DFT results

We ran PBE+D3(BJ) on a freestanding sheet of Mo₂WS₆ in Cm, no. 8 (2-layer) and found that its nearest-neighbor distance averaged over all atoms is 2.403 angstrom, its thickness excluding van der Waals radii is 9.176 angstrom and its mean interlayer d-spacing is 6.037 angstrom.